Computed values

With HISS, we obtain for W2RuPt9 in P4/mmm a volume per atom of 14.9 Å^3/atom. With PET-MAD-S 1.6 (machine-learned potential), we obtain for PbMgS2 in I-42d a volume per atom of 28.2 Å^3/atom. With DFT-PBEsol, we obtain for Cs4HClBr2 in P2/m a volume per atom of 41.8 Å^3/atom. Calculations on Mg₂CuGaSe₄ in I-4 (at 2 GPa) with DFT-r2SCAN yield a volume per atom of 23.2 Å^3/atom.